Cs2SbOF5 (I4mm) was studied in HISS, where its calculated band gap equals 6.1 eV.
a (110)-oriented tetragonal AlPtY<sub>2</sub> surface (P4/mmm) (slab thickness = 12.5 Å) was studied in r2SCAN, where its density of states within about 0.2 eV of the Fermi energy equals 0.608 states/eV per atom.
Within PBEsol, a (10-10) film of Co2Ni2Cu (about 8 Å thick (on the ordered crystal's own axes), with Ir for the outermost Ni) is found to have a net magnetic moment μ of 0.9 μB/atom.
Within TM, CuHg2GaS4 (I-42m) (remark: doubtful: it includes the strain energy of another functional's geometry) is found to have a formation energy of -0.3 eV per atom.
Within HISS, B substituting for Si (next to 3 Ge and 1 Sn) in Si2GeSn (R-3m) (1 in 16) is found to have a density of states within about 0.4 eV of the Fermi energy of 0.089 states/eV per atom.
Ta7Nb5Cr4 (P-43m) was studied in PET-OMat-S (machine-learned potential), where its bulk elastic modulus equals 184 GPa.
A Hg-for-Zn substitution in tetragonal Zn<sub>2</sub>Pd<sub>8</sub>P (P4/mmm) (1 out of 8) was studied in PBEsol, where its energy of substitution equals 0.7 eV.
Within r2SCAN+SOC, a (11-20)-oriented rhombohedral YLaS<sub>2</sub> surface (R-3m) (slab thickness = 5.9 Å) is found to have a density of states within about 0.2 eV of the Fermi energy of 0.558 states/eV per atom.